Simulation summary

We ran PBEsol on HSE06 geometries on the model's 11 Al atoms bonded to five O in the amorphous Al2SiO5 in a stack of Al2SiO5 on GaN(0001) (remark: atoms' shifts narrowly missed their lab check; one small model of the interface; the frozen core made Al's shifts 12% off in test molecules) and found that its mean initial-state ΔBE(Al 2p) relative to the a-Al₂SiO₅ interior average is -0.01 eV, its lowest initial-state Al 2p BE shift with respect to the average line position inside the a-Al₂SiO₅ is -0.60 eV and its maximum Al 2p binding-energy shift in the initial-state approximation, referenced to the mean in the amorphous Al₂SiO₅ interior is 0.44 eV.